First-principles data

| Compound | Case | Theory | Remark | Excess s-electron population in the atomic sphere over that of the same atom in the absence of the defect |
|---|---|---|---|---|
| InGaZnO4 in the amorphous state | In atom (with a share of the trapped electrons; neighbours O at 2.10, 2.17 and 2.22 Å; nearest metal Ga at 2.57 Å; 5.11 Å from the defect) at an O vacancy holding one H (charge -1; as H on metal; the missing O was bonded to 1 In, 1 Ga and 2 Zn; nearest metals Zn at 1.9 Å, Zn at 2.1 Å, In at 2.7 Å, Ga at 2.7 Å and Zn at 3.1 Å) | r2SCAN | a learned potential made the glass; metals trap two of the electrons, and in HSE06 such forms are almost never as stable as charge +1 | 0.20 |